Calculated properties

DFT-LDA predicts that a (1 1 0)-oriented NbRuCu surface (I4mm) (film 11.4 angstroms in thickness) has a density of electronic states g(E) within roughly 0.2 eV on either side of the Fermi level of 0.659 states/eV per atom.

r²SCAN+rVV10 gives a (1 0 0)-oriented Zr2FeSi2 surface (P4/mbm) (film 9.2 angstroms in thickness) a density of electronic states g(E) within roughly 0.2 eV on either side of the Fermi level of 0.647 states/eV per atom.

DFT-LDA predicts that a 2D sheet of Ni2PTe2 (P63/mmc) (layer number N = 1) has a density of electronic states g(E) within roughly 0.2 eV on either side of the Fermi level of 0.535 states/eV per atom.

rev-vdW-DF2 predicts that a (1 0 0)-oriented Pd7SnGe2 surface (I4/mmm) (film 6.0 angstroms in thickness) has a density of electronic states g(E) within roughly 0.2 eV on either side of the Fermi level of 0.355 states/eV per atom.

GGA-PBEsol predicts that a (1 1 0)-oriented TiAgZnIn surface (P4mm) (film 4.2 angstroms in thickness) has a density of electronic states g(E) within roughly 0.2 eV on either side of the Fermi level of 1.033 states/eV per atom.

HSE predicts that a (0 0 1)-oriented Au4Si surface (C2221) (film 11.7 angstroms in thickness) has a density of electronic states g(E) within roughly 0.2 eV on either side of the Fermi level of 0.246 states/eV per atom.

r²SCAN+SOC gives a (1 0 1)-oriented Sr2BiF2 surface (I4/mmm) (film 3.9 angstroms in thickness) a density of electronic states g(E) within roughly 0.2 eV on either side of the Fermi level of 0.438 states/eV per atom.

GGA-PBEsol predicts that the (100) surface of Sn2HgBi2 (P-1) (17.6 Å film) has a density of electronic states g(E) within roughly 0.2 eV on either side of the Fermi level of 0.487 states/eV per atom.

r²SCAN gives a (110) surface slab of Ru2CoCuAl4 (thickness: approx. 8 Å) a density of electronic states g(E) within roughly 0.2 eV on either side of the Fermi level of 0.445 states/eV per atom, a spin polarization ratio near the Fermi energy of -7.43 % and a max. atomic spin moment m_s of 1.302 Bohr magnetons.

HSE12s gives a (1 0 0)-oriented Pd6CuAl2 surface (Fmmm) (film 4.0 angstroms in thickness) (remark: doubtful) a density of electronic states g(E) within roughly 0.2 eV on either side of the Fermi level of 0.389 states/eV per atom.

GGA-PBEsol predicts that a (0 0 1)-oriented Ti2Nb3N5 surface (C2/m) (film 19.4 angstroms in thickness) has a density of electronic states g(E) within roughly 0.2 eV on either side of the Fermi level of 0.382 states/eV per atom.

SOGGA gives a (10-10)-oriented Nb2FeGa3 surface (P63/mmc) (film 13.1 angstroms in thickness) a density of electronic states g(E) within roughly 0.2 eV on either side of the Fermi level of 0.635 states/eV per atom, a spin polarization ratio near the Fermi energy of -9.42 % and a max. atomic spin moment m_s of 1.334 Bohr magnetons.

mBEEF predicts that a 2D sheet of Ag2RhBr6 (P-31m) (2-layer stack) has a density of electronic states g(E) within roughly 0.2 eV on either side of the Fermi level of 1.060 states/eV per atom.

HSE predicts that a (1 0 0)-oriented LaAu2GaSi surface (P4/nmm) (film 8.7 angstroms in thickness) has a density of electronic states g(E) within roughly 0.2 eV on either side of the Fermi level of 0.469 states/eV per atom.

HSE predicts that a (0 1 0)-oriented CaAgGe2 surface (P21/m) (film 4.2 angstroms in thickness) has a density of electronic states g(E) within roughly 0.2 eV on either side of the Fermi level of 0.548 states/eV per atom.

r²SCAN gives a (11-20)-oriented La2GaAl2Ge surface (P-6m2) (film 6.5 angstroms in thickness) a density of electronic states g(E) within roughly 0.2 eV on either side of the Fermi level of 0.778 states/eV per atom.

rev-vdW-DF2 predicts that CaPt2In (P63/mmc) has a density of electronic states g(E) within roughly 0.2 eV on either side of the Fermi level of 0.408 states/eV per atom.

GGA-PBEsol predicts that the (001) surface of Ti5Ni6Al (Immm) (6.0 Å film) has a density of electronic states g(E) within roughly 0.2 eV on either side of the Fermi level of 0.956 states/eV per atom.

DFT-LDA gives a (0 1 0)-oriented La2AlSi surface (Amm2) (film 9.0 angstroms in thickness) a density of electronic states g(E) within roughly 0.2 eV on either side of the Fermi level of 0.994 states/eV per atom.

HSE12 predicts that Ni4ZnAl3 (P4/mmm) has a density of electronic states g(E) within roughly 0.2 eV on either side of the Fermi level of 0.280 states/eV per atom.

r²SCAN predicts that a (11-20)-oriented Y4C2Te surface (R-3m) (film 5.5 angstroms in thickness) has a density of electronic states g(E) within roughly 0.2 eV on either side of the Fermi level of 0.598 states/eV per atom.

r²SCAN+rVV10 predicts that the (010) surface of Hf2NiGeSi (C2/m) (7.7 Å film) has a density of electronic states g(E) within roughly 0.2 eV on either side of the Fermi level of 0.710 states/eV per atom.

GGA-PBEsol predicts that a (10-10) surface slab of Hf3RhCo2Al3 (~12 Å thick, indexed on the ordered crystal's axes, outermost Hf replaced by Nb) has a density of electronic states g(E) within roughly 0.2 eV on either side of the Fermi level of 0.848 states/eV per atom.

DFT-LDA predicts that a (11-20)-oriented HfZrC surface (P3m1) (film 8.2 angstroms in thickness) has a density of electronic states g(E) within roughly 0.2 eV on either side of the Fermi level of 0.950 states/eV per atom.

GGA-PBEsol gives a (1 1 0)-oriented Mg2Zn3Ga4 surface (Fmmm) (film 6.6 angstroms in thickness) (remark: doubtful: the cells may differ in a second way, such as a distortion that only some of them made, so their differences needn't come from the stated change) a density of electronic states g(E) within roughly 0.2 eV on either side of the Fermi level of 0.429 states/eV per atom.

r²SCAN predicts that a (110) surface slab of Sc2NiGa (~9 Å thick, indexed on the ordered crystal's axes, outermost Ni replaced by Cu) has a density of electronic states g(E) within roughly 0.2 eV on either side of the Fermi level of 0.764 states/eV per atom.

vdW-DF2 gives a (0 0 1)-oriented ScMnGe surface (P4/nmm) (film 13.4 angstroms in thickness) a density of electronic states g(E) within roughly 0.2 eV on either side of the Fermi level of 0.552 states/eV per atom, a spin polarization ratio near the Fermi energy of -31.07 % and a max. atomic spin moment m_s of 2.054 Bohr magnetons.

r²SCAN predicts that a (11-20) surface slab of CaGe2 (roughly 10 Å in thickness, outermost Ca sites occupied by Ba) has a density of electronic states g(E) within roughly 0.2 eV on either side of the Fermi level of 0.421 states/eV per atom.

vdW-DF predicts that the (10-10) surface of LaScPd2Ga2 (P-3m1) (3.8 Å film) (remark: doubtful) has a density of electronic states g(E) within roughly 0.2 eV on either side of the Fermi level of 1.206 states/eV per atom.

HSE gives a (1 0 1)-oriented Ti4Rh5Al surface (P4/mmm) (film 5.7 angstroms in thickness) a density of electronic states g(E) within roughly 0.2 eV on either side of the Fermi level of 0.573 states/eV per atom.

HSE gives Co3PdNi2 (P4/mmm) a density of electronic states g(E) within roughly 0.2 eV on either side of the Fermi level of 0.506 states/eV per atom, a spin polarization ratio near the Fermi energy of -58.23 % and a max. atomic spin moment m_s of 2.184 Bohr magnetons.

GGA-PBEsol predicts that a (100) surface slab of YbRu2Si2 (roughly 8 Å in thickness, outermost Ru sites occupied by Co) (remark: doubtful) has a density of electronic states g(E) within roughly 0.2 eV on either side of the Fermi level of 2.060 states/eV per atom.